Simulation summary

Task: estimate the r2SCAN+U+rVV10 shifted to the HSE06 gap result for TlFe2AuBr8 (space group #2).
Answer: refractive index at 589 nm (at 37° from a) 2.15, refractive index at 589 nm (at 43° from c) 2.26 and refractive index at 589 nm (at 54° from b) 2.38

Task: estimate the r2SCAN+U shifted to the HSE06 gap result for NaV4O8 (space group Cm).
Answer: refractive index at 589 nm (at 58° from c) 2.02, refractive index at 589 nm (along b) 2.37 and refractive index at 589 nm (at 15° from a) 3.07

Q: What does r2SCAN shifted to the HSE06 gap give for Zn3BeS4 (space group #121)?
A: The refractive index at 589 nm (across c) is 2.36 and the refractive index at 589 nm (along c) is 2.35.

Q: What does r2SCAN+U shifted to the HSE06 gap give for Li5VO(PO4)2 (space group #72)?
A: The refractive index at 589 nm (along a) is 1.65, the refractive index at 589 nm (along b) is 1.66 and the refractive index at 589 nm (along c) is 2.04.

Q: What does r2SCAN shifted to the HSE06 gap give for Hf2ON2 (space group #1)?
A: The refractive index at 589 nm (at 14° from c) is 2.57, the refractive index at 589 nm (at 19° from a) is 2.58 and the refractive index at 589 nm (at 47° from b) is 2.59.

Task: estimate the r2SCAN shifted to the HSE06 gap result for ZnBeSe2 (space group #156).
Answer: refractive index at 589 nm (across c) 2.48 and refractive index at 589 nm (along c) 2.54

Task: estimate the r2SCAN+U+rVV10 shifted to the HSE06 gap result for Pb3VBr2Cl6 (space group C2/m).
Answer: refractive index at 589 nm (at 31° from c) 2.06, refractive index at 589 nm (along b) 2.11 and refractive index at 589 nm (at 29° from a) 2.20

Q: What does r2SCAN shifted to the HSE06 gap give for zircon-type samarium(III) arsenate?
A: The refractive index at 589 nm (across c) is 1.78 and the refractive index at 589 nm (along c) is 1.87.

Q: What does r2SCAN+rVV10 shifted to the HSE06 gap give for Rb2MgPaSe4 (space group #10)?
A: The refractive index at 589 nm (at 36° from c) is 2.19, the refractive index at 589 nm (along b) is 2.31 and the refractive index at 589 nm (at 19° from a) is 2.36.

Task: estimate the r2SCAN+rVV10 shifted to the HSE06 gap result for Cu2MgSnTe4 (space group #31).
Answer: refractive index at 589 nm (along a) 3.30, refractive index at 589 nm (along b) 3.40 and refractive index at 589 nm (along c) 3.53

Q: What does r2SCAN+rVV10 shifted to the HSE06 gap give for K5NaP2 (space group #194)?
A: The refractive index at 589 nm (across c) is 2.15 and the refractive index at 589 nm (along c) is 3.47.

Task: estimate the r2SCAN shifted to the HSE06 gap+SOC result for Cs3Pb2F7 (space group #139).
Answer: refractive index at 589 nm (across c) 1.72 and refractive index at 589 nm (along c) 1.70

Q: What does r2SCAN shifted to the HSE06 gap give for La5CuS8 (space group #82)?
A: The refractive index at 589 nm (across c) is 2.81 and the refractive index at 589 nm (along c) is 2.75.

Task: estimate the r2SCAN+rVV10 shifted to the HSE06 gap result for Sr2ZnAsP (space group #36).
Answer: refractive index at 589 nm (along a) 3.44, refractive index at 589 nm (along b) 3.38 and refractive index at 589 nm (along c) 3.35

Task: estimate the r2SCAN+rVV10 shifted to the HSE06 gap result for ThCl4 (thorium(IV) chloride) (space group #88).
Answer: refractive index at 589 nm (across c) 1.94 and refractive index at 589 nm (along c) 2.00

Task: estimate the r2SCAN+rVV10 shifted to the HSE06 gap result for C13H16N2O6 (space group #2).
Answer: refractive index at 589 nm (at 33° from b) 1.55, refractive index at 589 nm (at 42° from c) 1.67 and refractive index at 589 nm (at 24° from a) 1.80

Task: estimate the r2SCAN shifted to the HSE06 gap result for Ag3Ga2AlSe6 (space group #82).
Answer: refractive index at 589 nm (across c) 2.94 and refractive index at 589 nm (along c) 2.80

Q: What does r2SCAN shifted to the HSE06 gap give for Na2NpO2F4 (space group #12)?
A: The refractive index at 589 nm (at 33° from a) is 1.50, the refractive index at 589 nm (along b) is 1.59 and the refractive index at 589 nm (at 50° from c) is 1.73.

Task: estimate the r2SCAN shifted to the HSE06 gap result for KInS2 (space group #166).
Answer: refractive index at 589 nm (across c) 2.44 and refractive index at 589 nm (along c) 2.31

Q: What does r2SCAN+rVV10 shifted to the HSE06 gap give for MnFeTe2 (space group P-4m2)?
A: The refractive index at 589 nm (across c) is 4.03 and the refractive index at 589 nm (along c) is 3.19.

Task: estimate the r2SCAN+U shifted to the HSE06 gap result for DyCrO4 (space group I4122).
Answer: refractive index at 589 nm (across c) 2.45 and refractive index at 589 nm (along c) 2.61

Q: What does r2SCAN shifted to the HSE06 gap give for Ag2Sb2S5 (space group #2)?
A: The refractive index at 589 nm (at 40° from a) is 3.17, the refractive index at 589 nm (at 45° from c) is 3.56 and the refractive index at 589 nm (at 54° from b) is 5.50.

Q: What does r2SCAN+rVV10 shifted to the HSE06 gap give for Cs3ErY2S6 (space group C2/m)?
A: The refractive index at 589 nm (perpendicular to the ab plane) is 2.22, the refractive index at 589 nm (along a) is 2.28 and the refractive index at 589 nm (along b) is 2.28.

Task: estimate the r2SCAN shifted to the HSE06 gap+SOC result for FrLiZnTe2 (space group #119).
Answer: refractive index at 589 nm (across c) 2.71 and refractive index at 589 nm (along c) 2.62